Sr3Au2Ga4 [C2/m] was studied in HSE06, where its calculated band gap equals 0.00 eV.